DFT results

We ran DFT (PBEsol) on a native gold interstitial in monoclinic AlAu in P2$_1$/m (β = 92°) (remark: the same calculation in r2SCAN missed its lab check on diffusion in compounds) and found that its energy barrier for defect migration across (100) is 1.04 eV, its Q = E$_f$ + E$_m$ across (100), stoichiometric crystal, 300 °C is 2.69 eV, its E$_m$ along b is 0.47 eV, its Q$_b$ (formation plus migration), stoichiometric composition at 300 °C is 2.12 eV, its diffusion barrier along [010] with the lowest metastable state along the pathway as the energy zero is 0.33 eV and its energy barrier for defect migration across (001) is 1.03 eV.

When molybdenum diffusion by exchange with a vacancy in trigonal CW$_2$ in P$\bar{3}$1m (W-site substitutional–vacancy pair, vacancy also on the W site) is calculated with DFT (r2SCAN) (remark: not checked against measurements; activation energies built on it missed their lab check), the migration energy along [001] is 2.79 eV, the E$_m$ (3D), upper bound is 3.08 eV and the energy of the highest solute–vacancy exchange transition state above the lowest-energy solute–vacancy pair is 2.51 eV.

When interstitial silver ($\mathrm{Ag_{i}}$) diffusion in cubic CTi in Fm$\bar{3}$m is calculated with optB86b-vdW on r²SCAN geometries (remark: not checked against measurements), the migration energy for three-dimensional diffusion is 3.90 eV, the dissolution energy of Ag at the rate-limiting saddle point (reference: bulk silver) is 11.55 eV, the true interstitial energy above the ground-state configuration on a host lattice site is 3.32 eV and the diffusion barrier between interstitial sites, excluding paths that rest on a host atom's site is 0.83 eV.

We ran RPBE on the Ti adatom on Si-terminated FeB-type TiSi(100) (ideal cut, lowest-energy termination) (remark: the same calculation in r2SCAN missed its lab check on pure metals' adatoms; uses lower magnetic states in which it wasn't relaxed; this ideal face wouldn't be stable in equilibrium) and found that its migration energy along [010] is 1.33 eV.

We ran optB86b-vdW on r²SCAN geometries on ruthenium diffusion by exchange with a vacancy in hexagonal AlCTi$_2$ in P6$_3$/mmc (Al-site substitutional–vacancy pair, vacancy also on the Al site) (remark: not checked against measurements; a lower path may be missing; activation energies built on it missed their lab check) and found that its migration energy in the (001) plane is 0.83 eV and its energy of the highest solute–vacancy exchange transition state above the lowest-energy solute–vacancy pair is 0.40 eV.

We ran DFT (r2SCAN) on complex of one Sc atom on an Al site and one Al vacancy in cubic AlSc in Pm$\bar{3}$m (remark: this method missed its lab check on diffusion in compounds; uses lower magnetic states in which it wasn't relaxed) and found that its barrier height for migration is 1.78 eV, its E$_a$ of diffusion including the defect formation energy, stoichiometric compound at 300 °C is 3.54 eV and its migration barrier relative to the lowest metastable state along the path is 1.72 eV.

When interstitial indium ($\mathrm{In_{i}}$) diffusion in cuprite (Cu$_2$O) (path: the lowest for long-range travel, charge +1) is calculated with hybrid DFT (HSE06) (remark: not checked against measurements), the barrier height for migration is 0.62 eV.

When interstitial Mo in Mo3Si in Pm-3n is calculated with DFT (r2SCAN) (remark: this method missed its lab check on diffusion in compounds; its lowest form is Mo on Si's site plus Si interstitial), the barrier height for migration is 0.78 eV, the E$_a$ of diffusion including the defect formation energy, stoichiometric compound at 300 °C is 8.47 eV and the migration barrier relative to the lowest metastable state along the path is 0.59 eV.

We ran DFT (PBEsol) on interstitial carbon ($\mathrm{C_{i}}$) diffusion in θ-NTa in P$\bar{6}$m2 (path: the lowest for long-range travel) (remark: a doubtful electronic state; not checked against measurements) and found that its barrier height for migration is 2.71 eV.

When silicon diffusion by exchange with a vacancy in cubic Mo in Im$\bar{3}$m (Mo-site substitutional–vacancy pair, vacancy also on the Mo site) is calculated with optB86b-vdW on r²SCAN geometries (remark: not checked against measurements), the migration energy for three-dimensional diffusion is 1.19 eV, the energy of the highest solute–vacancy exchange transition state above the lowest-energy solute–vacancy pair is 0.47 eV and the solute–vacancy binding energy (positive = attractive) is 0.09 eV.

When Ag migration by the vacancy mechanism in Nb in Im-3m (path: the lowest for long-range travel, on Nb's site, paired with a vacancy of Nb) is calculated with DFT (PBEsol), the barrier height for migration is 0.66 eV.

When a zirconium vacancy defect in tetragonal Al$_3$Zr in I4/mmm (Al3Zr-type structure) is calculated with DFT (PBEsol) (remark: the same calculation in r2SCAN missed its lab check on diffusion in compounds), the migration barrier in the basal plane is 3.45 eV and the basal-plane diffusion activation energy Q, E$_f$ + E$_m$, stoichiometric composition at 300 °C is 5.03 eV.

When complex of one Pd atom on an Al site and one Al vacancy in trigonal Al$_3$Pd$_2$ in P$\bar{3}$m1 is calculated with DFT (PBEsol) (remark: the same calculation in r2SCAN missed its lab check on diffusion in compounds; its lowest form is 2 × Al vacancy plus Pd interstitial; a lower path may exist), the migration barrier in the basal plane is 1.12 eV, the basal-plane diffusion activation energy Q, E$_f$ + E$_m$, stoichiometric composition at 300 °C is 5.37 eV, the basal-plane migration barrier relative to the lowest metastable state on the path is 0.82 eV, the E$_{sp}$ − E$_{unrec}$ (⊥ c), saddle point minus unreconstructed defect is 0.91 eV, the E$_m$ along c is 1.12 eV and the c-axis diffusion activation energy Q, E$_f$ + E$_m$, stoichiometric composition at 300 °C is 5.37 eV.

When diffusion of indium-site lanthanum via indium vacancies in bixbyite In$_2$O$_3$ in Ia$\bar{3}$ (path: the lowest for long-range travel, charge -3) is calculated with hybrid DFT (HSE06) (remark: not checked against measurements), the barrier height for migration is 2.44 eV.

When platinum diffusion by exchange with a vacancy in cubic CTa in Fm$\bar{3}$m (C-site substitutional–vacancy pair, vacancy also on the C site) is calculated with PBEsol on r²SCAN geometries (remark: not checked against measurements; activation energies built on it missed their lab check), the migration energy for three-dimensional diffusion is 3.35 eV and the energy of the highest solute–vacancy exchange transition state above the lowest-energy solute–vacancy pair is 2.87 eV.

We ran hybrid DFT (HSE06) on interstitial hydrogen ($\mathrm{H_{i}}$) diffusion in alpha-Al$_2$O$_3$ (path: the lowest for long-range travel, charge -1) (remark: not checked against measurements) and found that its barrier height for migration is 1.41 eV, its migration volume (positive if pressure raises the barrier) is 2.3 Å^3, its strain derivative of the migration barrier for biaxial strain in the (001) plane (tensile positive) is 13 meV/%, its minimum strain derivative of the migration barrier over orientations, uniaxial stress along [100] (tensile strain positive) is -112 meV/% and its maximum strain derivative of the migration barrier over orientations, uniaxial stress along [100] (tensile strain positive) is 63 meV/%.

When atomic Lu(ads) on the Lu-terminated (010) plane of CrB-type LuSi (non-reconstructed surface, lowest-γ termination) is calculated with RPBE (remark: the same calculation in r2SCAN missed its lab check on pure metals' adatoms; uses lower magnetic states in which it wasn't relaxed; this ideal face wouldn't be stable in equilibrium), the migration energy along [001] is 0.48 eV, the diffusion activation energy Q = E$_f$ + E$_m$ along [001], stoichiometric crystal at 300 °C is 2.66 eV, the E$_{m⊥}$, migration barrier perpendicular to the [001] direction is 0.92 eV and the sum of formation and migration energies for diffusion across [001], stoichiometric composition at 300 °C is 3.10 eV.

We ran optB86b-vdW on r²SCAN geometries on silver diffusion by exchange with a vacancy in cubic AlNi in Pm$\bar{3}$m (Ni-site substitutional–vacancy pair, vacancy also on the Ni site) (remark: not checked against measurements; an upper bound; activation energies built on it missed their lab check) and found that its migration energy for three-dimensional diffusion is 2.48 eV and its energy of the highest solute–vacancy exchange transition state above the lowest-energy solute–vacancy pair is 1.89 eV.

We ran DFT (r2SCAN) on Al migration by the interstitial mechanism in Ta2C in P-3m1 (remark: not checked against measurements) and found that its migration energy in the (001) plane is 3.53 eV, its E$_m$ (3D), upper bound is 4.22 eV and its dissolution energy of Al at the rate-limiting saddle point (reference: bulk aluminum) is 9.13 eV.

We ran RPBE on diffusion of the Al vacancy in bulk CsCl-type IrAl (remark: not checked against measurements) and found that its migration energy (E$_m$) is 2.22 eV.

We ran HSE06 on r²SCAN geometries on interstitial silicon ($\mathrm{Si_{i}}$) diffusion in cubic NZr in Fm$\bar{3}$m (remark: not checked against measurements; a lower path may be missing; a hybrid on so coarse a k-mesh is unreliable in a metal) and found that its migration energy for three-dimensional diffusion is 3.15 eV.

We ran DFT (r2SCAN) on diffusion of aluminum-site beryllium via aluminum vacancies in wurtzite AlN (path: the lowest for long-range travel within one plane, charge -4) (remark: the pair may not be bound; not checked against measurements) and found that its barrier height for migration is 2.13 eV.

We ran DFT (PBEsol) on interstitial silicon ($\mathrm{Si_{i}}$) diffusion in zinc-blende AsGa in F$\bar{4}$3m (path: the lowest for long-range travel, charge +2) and found that its barrier height for migration is 1.11 eV.

We ran DFT (PBEsol) on interstitial germanium ($\mathrm{Ge_{i}}$) diffusion in β-N$_4$Si$_3$ in P6$_3$/m (path: the lowest for long-range travel along one line, charge 0) (remark: not checked against measurements) and found that its barrier height for migration is 0.07 eV, its migration volume (positive if pressure raises the barrier) is -0.4 Å^3, its strain derivative of the migration barrier for biaxial strain in the (001) plane (tensile positive) is -12 meV/% and its strain coefficient of the migration energy under uniaxial tension along [100] is -3 meV/%.

We ran DFT (PBEsol) on atomic Al(ads) on the Al/Ru-terminated (211) plane of CsCl-type RuAl (surface reconstruction not considered) (remark: the same calculation in r2SCAN missed its lab check on pure metals' adatoms; no saddle was resolved above the path's highest minimum; the saddle point is unconfirmed; this ideal face wouldn't be stable in equilibrium; uses lower magnetic states in which it wasn't relaxed) and found that its migration energy along [01$\bar{1}$] is 1.77 eV and its E$_{m⊥}$, migration barrier perpendicular to the [01$\bar{1}$] direction is 1.59 eV.

When the Si adatom on the terminating Si layer of C40-structured VSi$_2$(10$\bar{1}$1) (topmost atoms moved to the most favorable positions found, as-cut periodicity retained) is calculated with DFT (PBEsol) (remark: the same calculation in r2SCAN missed its lab check on pure metals' adatoms; a lower path may exist; uses lower magnetic states in which it wasn't relaxed; this form of the face wouldn't be stable in equilibrium), the E$_{m⊥}$, migration barrier perpendicular to the [010] direction is 0.91 eV.

When diffusion of nickel-site zinc via nickel vacancies in B31 NiSi (path: the lowest for long-range travel along one line) is calculated with RPBE (remark: not checked against measurements), the barrier height for migration is 2.16 eV.

When K migration by the interstitial mechanism in hexagonal La2O3 in P-3m1 (path: the lowest for long-range travel within one plane, charge +1) is calculated with DFT (PBEsol) (remark: not checked against measurements), the barrier height for migration is 1.35 eV, the migration volume (positive if pressure raises the barrier) is 23.7 Å^3, the strain derivative of the migration barrier for biaxial strain in the (001) plane (tensile positive) is 308 meV/%, the minimum strain derivative of the migration barrier over orientations, uniaxial stress along [100] (tensile strain positive) is 8 meV/% and the maximum strain derivative of the migration barrier over orientations, uniaxial stress along [100] (tensile strain positive) is 128 meV/%.

We ran optB86b-vdW on r²SCAN geometries on palladium diffusion by exchange with a vacancy in tetragonal Al$_2$Cu in I4/mcm (Al-site substitutional–vacancy pair, vacancy also on the Al site) (remark: not checked against measurements; activation energies built on it missed their lab check) and found that its migration energy along [001] is 0.73 eV, its E$_m$ (3D), upper bound is 0.78 eV and its energy of the highest solute–vacancy exchange transition state above the lowest-energy solute–vacancy pair is 0.78 eV.

When atomic Y(ads) on the Y-terminated (010) plane of CrB-type YSi (non-reconstructed surface, lowest-γ termination) is calculated with DFT (r2SCAN) (remark: this method missed its lab check on pure metals' adatoms; uses lower magnetic states in which it wasn't relaxed; this ideal face wouldn't be stable in equilibrium), the migration energy along [001] is 0.57 eV, the diffusion activation energy Q = E$_f$ + E$_m$ along [001], stoichiometric crystal at 300 °C is 3.00 eV, the E$_{m⊥}$, migration barrier perpendicular to the [001] direction is 1.29 eV and the sum of formation and migration energies for diffusion across [001], stoichiometric composition at 300 °C is 3.73 eV.

When interstitial beryllium ($\mathrm{Be_{i}}$) diffusion in CuAu-type As$_2$GaIn (an ordered alloy, path: the lowest for long-range travel within one plane, charge +2) is calculated with hybrid DFT (HSE06) (remark: not checked against measurements), the barrier height for migration is 0.97 eV.

When diffusion of the Al self-interstitial along the coincidence interface of Al3Sc(111) with N-terminated TiN(111) (domain-matched at 1:4 surface unit cells, 0° twist, TiN carrying strains of -3.4% and -3.4%) is calculated with RPBE (remark: the same calculation in r2SCAN missed its lab check; an idealized interface), the migration energy along [10$\bar{1}$] is 0.12 eV, the migration energy along [$\bar{1}$2$\bar{1}$] is 0.12 eV, the migration barrier along the easiest direction, referenced to bulk is 0.06 eV and the migration barrier in the easiest direction minus the bulk's, plus the segregation energy is -0.50 eV.